First-principles data

* Ca2CdI6 (space group C2/m), sheet, 3 layers: HSE06+D3 average nearest-neighbor distance 3.072 Å, vertical distance between the top and bottom atoms 17.78 Å, average layer-to-layer distance 7.096 Å
* CdSnO3 (space group R32), Ag substituting for Cd, 1 in 6: PBEsol calculated gap between the highest occupied and lowest unoccupied levels 0.000 eV